{"formula": "trigonal Cd2 Hg1 La3", "sg": "No. 164", "xc": "DFT-LDA", "average DOS within approximately ±0.4 eV of the Fermi level [states/eV per atom]": 1.067}
{"formula": "rhombohedral B6 Mg1 Y2", "sg": "No. 166", "xc": "revPBE", "average DOS within approximately ±0.4 eV of the Fermi level [states/eV per atom]": 0.309}